Calculations on the band of the antisymmetric C-H stretch of CH3 bonded to O (6 modes per cell) at the reacting site after the step O-H* + Si(nPr)(OMe)3 → O-Si(OMe)3* + C3H8 on amorphous SiO2 with a surface OH density of 4.1 nm⁻² (slab model with a cell area of 1.5 nm²) with PBEsol (remark: such values missed their lab check in r2SCAN+rVV10; one small patch, and a learned potential made the glass; the product may have lower forms) yield an intensity-weighted band center in the harmonic approximation of 3024 cm⁻¹.
Calculations on vanadium replacing scandium in cubic scandium(III) oxide (Ia-3, No. 206) (24d site, 6-fold O coordination, mean distance 2.12 Å) with r2SCAN yield a shortest V–O separation, defect charge +1 of 1.90 Å, a vanadium displacement from the lattice site in the +1 charge state of 0.02 Å, a shortest V–O separation, defect charge -1 of 2.11 Å and a vanadium displacement from the lattice site in the -1 charge state of 0.02 Å.
With r2SCAN+rVV10//rev-vdW-DF2, we obtain for the reaction MoHCp(CO)3* → MoHCp(CO)2* + CO* on Mo(110) precovered with 11.4 H per nm² (periodic surface cell of 1.75 square nanometres) (remark: the same calculation in rev-vdW-DF2 missed its lab check on clean surfaces' barriers; it may split as it lands; the saddle has no imaginary mode on a rigid slab; DFT didn't follow the whole path; the saddle is mainly another motion than the bond's breaking) an activation energy from the adsorbed reactant of 0.05 eV.
Calculations on Ru(tmm)(CO)3 adsorbed on Ru(10-15) precovered with 11.8 H per nm² (1.69 nm² cell, tmm: trimethylenemethane) with RPBE//rev-vdW-DF2 (remark: the same calculation in rev-vdW-DF2 missed its lab check on clean surfaces; a ligand is bound by another atom than usual; it may split as it lands) yield a change in adsorption energy relative to the clean surface (positive = weaker binding) of 1.87 eV.
Calculations on Be on B's site next to a vacancy of N in h-BN (P63/mmc) (at the measured lattice, charge -1, spin 1/2, about C2v symmetry, nucleus: Be with 2 N at 1.58 Å, part of the defect, 2.23 Å from the atom with the most spin) with DD-PBE0 on HSE06 geometries (remark: the sign means little, as η is near 1) yield a beryllium-9 nuclear quadrupole coupling constant (NQCC) of 1.78 MHz.
With r2SCAN+rVV10, we obtain for a slab of Pca2_1 Hf0.5Zr0.5O2(111) in contact on both sides with the (111) surface of short-circuited platinum electrodes (6 cation planes thick, ordered alloy, fcc Pt strained to fit the film, abrupt single-domain model, polarization counted from cubic fluorite, with Si in place of all the outermost cations at its top interface, polarized away from the top interface) (remark: the same calculation in HSE06 missed its lab check; an electrode reconstructed; rough, as the potential in the film isn't linear; the film became distorted at an interface) an electron Schottky barrier height with polarization pointing away from the interface of 3.54 eV, an electron Schottky barrier height with polarization pointing toward the interface of 2.47 eV, a p-type Schottky barrier with polarisation pointing away from the interface of 0.87 eV and a p-type SBH (polarization into the interface) of 1.94 eV.
Calculations on a C atom (bonded to 1 O at 1.52 Å and 3 Si at 1.89 to 1.93 Å; 2.1 Å from the defect's centre; 0.3 Å into the 4H-SiC from the interface) at interstitial H (charge +1; 1.3 Å into the amorphous SiO2 from the interface) in a stack of heterostructure of SiO2 on 4H-SiC with (1-100) substrate orientation with PBEsol ΔSCF on HSE06 geometries (remark: atoms' shifts narrowly missed their lab check; one small model of the interface) yield a shift in the carbon 1s core-electron binding energy from its mean inside the pristine 4H-SiC of 2.63 eV, a ΔE_init(C 1s) relative to the mean binding energy inside defect-free 4H-SiC of 2.30 eV and a final-state (FS) part of the carbon 1s photoemission line shift from the interior average of the 4H-SiC in the absence of the defect of 0.33 eV.
Calculations on interstitial S in TiSi2 (Fddd) (another low site, S takes a site of Si and pushes that atom out, S next to 5 Ti and 7 Si, host Si displaced off the lattice sites, 0.06 Å from the nearest ideal Si site) with r2SCAN+rVV10 on rescaled r2SCAN geometries (remark: not checked against measurements; the lowest interstitial has a host atom off its site, which may take a high barrier to reach) yield a ZPE-uncorrected site energy measured from the r2SCAN-preferred sulfur site (coordination of 5 Ti and 4 Si, host silicon displaced off the lattice sites) of 0.08 eV.
Calculations on a pair made of boron replacing silicon and a carbon vacancy in 4H-carborundum (4H polytype, charge 0, Cs symmetry, atom: the defect's B, with 3 C as neighbours) with r2SCAN yield a largest eigenvalue of the on-site force-constant matrix (all other atoms held fixed) of 23.0 eV/Å², an on-site force constant along the intermediate principal axis (all other atoms fixed) of 22.1 eV/Å² and a smallest eigenvalue of the on-site force-constant matrix with all other atoms held fixed of 14.7 eV/Å².
With all-electron r2SCAN ΔSCF on r2SCAN+rVV10 geometries, we obtain for a Zr atom (bonded to 4 Br) of gaseous zirconium tetrabromide (ZrBr4) (isolated molecule) (remark: its lab check passed, but lacked some of these elements; less sure for a transition metal in a compound) a Zr 3d5/2 chemical shift referenced to the zirconium atom bonded to 4 Cl in the free ZrCl4 molecule of -0.54 eV.
With PBEsol, we obtain for the band of the symmetric C-H stretch of CH2 bonded to two C (mixed with the symmetric C-H stretch of CH3 bonded to C; one mode per cell) at the reacting site after the step O-H* + Si(nPr)Cl3 → O-Si(nPr)Cl2* + HCl on hydroxylated monoclinic HfO2(-111), with 2.3 terminal OH and 2.3 bridging OH per nm² (1.3 nm² cell) (remark: such values missed their lab check in r2SCAN+rVV10; the product may have lower forms) a harmonic frequency of 2947 cm⁻¹.
Calculations on an O vacancy with added 2 F near the interface of SiO2 on Si(001) (model 3) (depth in Si = 0.3 Å, relative to interface 1) with HISS (remark: one site in one model; one charge is only metastable; includes a wider rearrangement of the stack; the same calculation in HSE06 missed its lab check) yield a thermodynamic charge-state transition energy (+2/0) from the top of the silicon valence band of -0.20 eV and a thermodynamic charge-state transition energy (+1/0) from the top of the silicon valence band of -0.72 eV.